First-principles data

Within RPBE//r2SCAN+rVV10, the reaction N-H* + SiH2(NEt2)2 → N-SiH2(NEt2)* + HNEt2 (first ligand exchange) on NH$_{2}$-covered α-cristobalite SiO$_{2}$(101) (coverage 4.9 nm⁻²) (in-plane supercell area of 1.63 nm²) (remark: not checked against measurements; the surface is metastable, as it has a lower form) is found to have an adsorption energy before reaction (negative if bound) of 0.64 eV, a reaction energy (from the separated reactants to the separated products) of -0.06 eV, a reaction energy (from the separated reactants to the separated products, at the best site found) of 0.10 eV, a reaction energy (from the separated reactants to the adsorbed products, before desorption) of 0.44 eV and a desorption energy of the gaseous product of -0.50 eV.